C11H7Br2N5O6 (P-1, no. 2) by r2SCAN+rVV10 -> distance to the next valence band 0.00 eV
C4H14Br2N2 (P21/c, no. 14) by r2SCAN+rVV10 -> distance to the next valence band 0.03 eV
Tl3La2AcTe6 (C2/m) by r2SCAN+rVV10 -> distance to the next valence band 0.81 eV
C6H15N3O9 (P21) by r2SCAN+rVV10 -> distance to the next valence band 0.00 eV
Ba3SiN3H (Cmce) by r²SCAN -> distance to the next valence band 0.00 eV
GaGeAsS (P3m1, no. 156) by r2SCAN+rVV10 -> distance to the next valence band 0.41 eV
PtP4F12 (I-43m) by r2SCAN+rVV10 -> distance to the next valence band 0.00 eV
YNb(PO4)2(SO4) (Cc, no. 9) by r²SCAN -> distance to the next valence band 0.18 eV